DFT results

* low-density a-InGaZnO4 model with ρ = 5.24 g·cm⁻³, O atom (neighbours Ga at 1.93 Å (which has 4 O), In at 2.10 Å (5 O), Zn at 2.23 Å (4 O), In at 2.28 Å (5 O)), no defects, quench #4, broadening = 1 eV, energy calibrated to expt. ZnO peak: LAK with a full core hole on r2SCAN geometries (remark: not checked against measurements; a learned potential made the glass) σ_peak (O K-edge absorption, 1st of 4 peaks) 1.22 Mb, σ_abs at O K-edge peak 2 of 4 0.72 Mb, O K-edge absorption cross section at the 3rd of 4 peaks 0.54 Mb, peak absorption cross section σ_peak at the oxygen K edge (4th peak out of 4) 0.54 Mb
* reaction Ni(CH2CHCH)* → Ni* + CH2CHCH* on Si-terminated NiSi2(111): optB88-vdW//rev-vdW-DF2 (remark: the same calculation in rev-vdW-DF2 missed its lab check; the saddle is mainly another motion than the bond's breaking) ETS − EIS, with the adsorbed reactant as initial state 0.70 eV